Q: What does rev-vdW-DF2 give for the surface step CH₂CNC* + O* → CHCNC* + OH* on the (101̄5) face of ruthenium (remark: this method missed its lab check)?
A: The activation energy relative to the separately adsorbed reactants is 2.02 eV.

Task: estimate the RPBE//rev-vdW-DF2 result for the reaction Mo(CH2CHCH2)Cp(CO)2* + O* → Mo(cyclo[CCHCHCHCH])(CH2CHCH2)(CO)2* + OH* on Mo(111) (remark: a lower minimum lies just before the saddle).
Answer: activation energy relative to the separately adsorbed reactants 0.18 eV